DFT results

When P at a Σ = 7 (321)[1̄11] symmetric tilt boundary in BCC W (substituting on the most compressed W site, one solute atom per 0.94 nm²) is calculated with r²SCAN (remark: this method missed its lab check), the segregation energy relative to a substitutional site in bulk W (negative = favorable segregation) is -1.96 eV.